Task: estimate the HSE06 result for a Si monovacancy neighboring N substituting for C in 4H-SiC (4H polytype, charge -1, spin 1, on the hexagonal site of C and the quasi-cubic site of Si, about Cs symmetry, nucleus: Si with 4 C at 1.84 to 1.90 Å, 1.84 Å from the atom with the most spin, mean of 2 alike) (remark: the isotropic part lacks core polarization).
Answer: ²⁹Si isotropic hyperfine coupling constant 11.3 MHz and axial component b of the ²⁹Si hyperfine tensor (A∥ = a + 2b) -0.69 MHz

Task: estimate the ωB97X-D3(BJ) result for gaseous SiH3(NiPr2) (name: (diisopropylamino)silane (DIPAS)).
Answer: Hirshfeld partial charge on silicon 0.32 e, q_min (Hirshfeld, one terminal H on central Si) -0.10 e, most positive Hirshfeld partial charge on a single terminal H at the Si centre -0.08 e and Hirshfeld charge on the diisopropylamido ligand -0.06 e

Task: estimate the ωB97X-D3(BJ) result for the reactant complex of the gas-phase reaction HfCpCl3 + cyclo[OSiH2OSiH2] → Hf(OSiH2OSiH2Cl)CpCl2 (singlet; second reactant: a molecular model of a siloxane ring of two Si; surface modeled: silica).
Answer: interatomic distance R(Hf-Cl) for the bond cleaved during the reaction 2.46 angstrom, Hf-Cl Mayer bond order (bond broken by the reaction) 0.82, interatomic distance R(Si-O) for the bond cleaved during the reaction 1.71 angstrom, Si-O Mayer bond order (bond broken by the reaction) 0.83, Hf-O bond distance (bond that forms during the reaction) 2.18 angstrom and hafnium-oxygen bond order from Mayer analysis for the bond that the reaction forms 0.40

Task: estimate the CCSD(T)//ωB97X-D3(BJ) result for gaseous Fe(CO)2 (name: dicarbonyliron) (remark: a large triples correction; spin-contaminated).
Answer: adiabatic ionisation energy 6.65 eV

Q: What does DD-r2SCAN give for Al on In's site in bixbyite In2O3 (Ia-3) (on the In site with 6 O neighbours at a mean 2.19 Å, net spin 1 μB at charge +1 and 0 μB at charge 0, in a metastable form at charge 0) (remark: the host also self-traps holes; such values missed their lab check)?
A: The E_abs for hole photoemission to the valence band from q = +1 (vertical) is 2.60 eV.

Q: What does rev-vdW-DF2//r2SCAN+rVV10 give for the reaction Ru(tmm)(CO)3 → Ru(tmm)(CO)2* + CO (Ru(tmm)(CO)3 = tricarbonyl(trimethylenemethane)ruthenium) at a full inhibitor layer of acetic acid (bound by AcOH + OH* → C2H3O2* + H2O; 4.1 per nm²) on amorphous TiO2 with 4.1 OH per nm² (1.46 nm² cell) (remark: not checked against measurements; one patch of a glass that a learned potential made)?
A: The reaction energy before product desorption, relative to the separated reactants is 0.87 eV and the ΔE_rxn (separated reactants → separated products) is 1.00 eV.

Task: estimate the rev-vdW-DF2//r2SCAN+rVV10 result for bis(ethylbenzene)molybdenum adsorbed on clean Ru(0001) (1.01 nm² of surface per supercell) (remark: this method missed its lab check on desorption; a structure isn't fully relaxed; crowded by its periodic images; the adsorbed molecule has a nearly broken bond).
Answer: molecular ΔE_ads (negative for binding) -2.77 eV

Q: What does r2SCAN+rVV10 give for a Cl atom (in Cl3Si; bonded to Si; accepting an H bond from O; one of 3 alike) of the adsorbed product of the step O-H* + SiCl4 → O-SiCl3* + HCl on hydroxylated α-Al2O3(0001) surface with 15.3 bridging OH groups per nm² (areal coverage of 0.73 per square nanometer) (remark: the product may have lower forms)?
A: The bond distance R(Cl–Si) is 2.06 angstrom, the H···A contact length of the accepted hydrogen bond (D = O) is 2.30 angstrom and the height above the topmost non-hydrogen atom of the adsorbate-free surface is 2.8 angstrom.

Task: estimate the harmonic transition-state theory on optB88-vdW//rev-vdW-DF2 result for the reaction of adsorbed Ti(NH3)F3 to give adsorbed Ti(NH2)(HF)F2 on a slab of TiN(100) terminated by N/Ti (remark: the same calculation in rev-vdW-DF2 missed its lab check on barriers; no saddle, and the path may rise further).
Answer: decadic logarithm of the forward rate coefficient in s⁻¹ at 200 °C -3.1, decadic logarithm of the forward rate coefficient in s⁻¹ at 300 °C -0.3, decadic logarithm of the forward rate coefficient in s⁻¹ at 400 °C 1.6 and log10 kr (s⁻¹) for the reverse reaction at 300 °C 11.6

Task: estimate the r2SCAN + Boltzmann transport result for γ-TiCu (remark: this method missed its lab check).
Answer: phonon-limited electrical resistivity along a at 295 K 16.3 μΩ-cm, ρc(295 K), phonon-limited 25.6 μΩ-cm and phonon-limited electrical resistivity at 295 K, averaged over directions 18.6 μΩ-cm

Task: estimate the r2SCAN result for Cl segregant at the coincidence interface between Rh(111) and β-Si3N4(0001) (most favorable segregation site, 1 solute per 1.56 nm², supercell with 25:3 surface cells, rotation angle 30°, in-plane strains in Si3N4 of 2% and 2%) (remark: an idealized interface, with no sites tried inside the Si3N4).
Answer: shortest Cl–Rh interatomic distance involving the solute 2.42 angstrom, shortest Cl–N interatomic distance involving the solute 3.03 angstrom, Cl solute charge from Bader analysis -0.42 e and volume of the Voronoi polyhedron around the Cl solute 15.5 Å3

Task: estimate the LDA on r2SCAN+rVV10 geometries result for a proton bound to O at the 180° domain wall on (100) in tetragonal BaTiO3 (a and b fixed to the SrTiO3 lattice, q = +1, defect site (0.5, 0, 0.5) in the paraelectric reference cell, 65 Å² of wall per defect) (remark: not checked against measurements; uncorrected for its images' field, which can attract the wall).
Answer: binding energy between defect and domain wall, Eb > 0 for attraction 0.013 eV and absolute energy difference between the two domains 0.000 eV

Q: What does DD-PBE0 give for interstitial As at the Σ5 (210)[001] symmetric tilt grain boundary in diamond-cubic Si (charge 0, one solute atom per 0.99 nm²) (remark: not checked against measurements)?
A: The impurity segregation energy at the preferred site with respect to an interstitial position in bulk Si (negative = exothermic) is -1.65 eV.

Task: estimate the RPBE + a Boltzmann size-effect model result for rock-salt TiC (Fm-3m) (single-crystalline, specularity parameter p = 0, average over crystal orientations) (remark: not checked against measurements; its bulk resistivity comes from a calculation that missed its lab check).
Answer: square-wire resistivity at 295 K and 5 nm linewidth 61.1 μΩ-cm, square-wire resistivity at 295 K and 10 nm linewidth 37.5 μΩ-cm, square-wire resistivity at 295 K and 20 nm linewidth 25.4 μΩ-cm and square-wire resistivity at 295 K and 50 nm linewidth 18.1 μΩ-cm

Task: estimate the RPBE result for a supported Pd_3 cluster on bare WC(0001), W-terminated (most stable structure located, not reacted with the substrate) (remark: the same calculation in r2SCAN+rVV10 missed its lab check; this method wrongly makes the bulk metal magnetic).
Answer: ΔE per atom relative to bulk metal -0.71 eV

Task: estimate the HSE06-D3//r2SCAN+rVV10 result for SF6 on the bare MgO(100) surface (0.71 intact molecules per nm²) (remark: not checked against measurements).
Answer: E_slab+ads − E_slab − E_ads,free -0.32 eV

Task: estimate the rev-vdW-DF2//r2SCAN+rVV10 result for AlMe2Cl adsorbed on a free monolayer of WSe2 (0.66 intact molecules per nm²) (remark: not checked against measurements).
Answer: adsorption energy referenced to ½ [Me2AlCl]2 0.12 eV

Q: What does scalar-relativistic r2SCAN give for an isolated pair of neutral F and Os atoms (lowest electronic state found, the interaction energy over the bare nuclei's repulsion) (remark: not checked against measurements)?
A: The ratio of the interatomic potential to the unscreened nuclear Coulomb repulsion at 0.2 Å is 0.216, the ratio of the interatomic potential to the unscreened nuclear Coulomb repulsion at 0.25 Å is 0.166, the ratio of the interatomic potential to the unscreened nuclear Coulomb repulsion at 0.3 Å is 0.128, the ratio of the interatomic potential to the unscreened nuclear Coulomb repulsion at 0.35 Å is 0.0996, the ratio of the interatomic potential to the unscreened nuclear Coulomb repulsion at 0.4 Å is 0.0786 and the ratio of the interatomic potential to the unscreened nuclear Coulomb repulsion at 0.45 Å is 0.0630.

Task: estimate the PBEsol result for interstitial O in a stack of monoclinic HfO2(010) between Mo(110) electrodes with 5.6 more O per nm² (located in the electrode at a distance of 3.3 Å from interface #1, areal concentration 9.4×10¹³ cm⁻²) (remark: one site in one model; not checked against measurements).
Answer: defect formation energy, EF set by the metal electrode, μ from the total energy of the O2 molecule -0.97 eV

Task: estimate the optB88-vdW result for PH3 adsorbed on the clean C54 TiSi2(001) surface (0.64 intact molecules per nm²) (remark: not checked against measurements; the thin slab distorts; the surface is metastable, as it has a lower form; at best metastable, as a reacted form is lower in r2SCAN+rVV10).
Answer: E_slab+ads − E_slab − E_ads,free -1.12 eV

Q: What does HSE06 ΔSCF on r2SCAN+rVV10 geometries give for a B atom (bonded to 3 F, and to N of the surface) of intact adsorbed BF3 on amorphous Si3N4 with 4.3 NH2 and 4.3 NH per nm² (coverage 0.86 per nm²) (remark: its lab check passed, but had no case like this; one small patch, and a learned potential made the glass; the surface is metastable, as it has a lower form)?
A: The B 1s BE (vs. E_vac of the adsorbate-free surface, one-point calibration to experiment) is 197.83 eV.

Task: estimate the ωB97M-V//r2SCAN+rVV10 result for HNMe2 adsorbed on amorphous HfO2 with 6.7 F per nm² (0.84 intact molecules per nm²) (remark: not checked against measurements; one small patch, and a learned potential made the glass; the surface is metastable, as it has a lower form; a bond of the surface opens).
Answer: E_slab+ads − E_slab − E_ads,free -1.77 eV

Task: estimate the PBEsol + non-self-consistent spin-orbit coupling on rescaled r2SCAN geometries result for a free-standing 0.9 nm thick (0001) film of Pd2Si (P-62m) (5 atomic layers, both faces Pd/Si-terminated and cut 1.75 Å above the next Pd/Si layer, 300 K, current along [1-100]) (remark: not checked against measurements).
Answer: ballistic conductance per unit width at E − EF = -0.2 eV 4.39 G₀/nm, ballistic conductance per unit width at E − EF = -0.1 eV 3.48 G₀/nm, ballistic conductance per unit width at E − EF = +0.1 eV 4.26 G₀/nm and ballistic conductance per unit width at E − EF = +0.2 eV 4.31 G₀/nm

Task: estimate the PBEsol result for rutile TiO2 with 2 Sc for Ti and 1 O vacancy in 8 formula units (lowest arrangement found, (110) film clamped to the lattice of RuO2, space group Imm2, the ideal rutile cell's axes a ≤ b) (remark: not checked against measurements; for one orientation of the dopants).
Answer: unit cell parameter a 4.575 angstrom, unit-cell edge length b 4.575 angstrom, c-axis lattice constant 3.096 angstrom, cell volume divided by the number of formula units 32.21 Å3 and largest absolute difference between a cell angle and 90° 6.2 degrees